Computed values

pristine Si(001)(2×1), band of the antisymmetric P-H stretch of PH2 bonded to Ge (one mode per cell) at the reacting site after the step PH3(g) → PH2* + H* (at the two atoms of one dimer (bare Ge and bare Ge)), 2.4 nm² per periodic cell
functional: r2SCAN+rVV10
remark: the product may have lower forms
harmonic vibrational frequency: 2359 1/cm
anharmonic vibrational frequency in the Morse approximation: 2266 1/cm
harmonic wavenumber with deuterium substituted for hydrogen: 1695 1/cm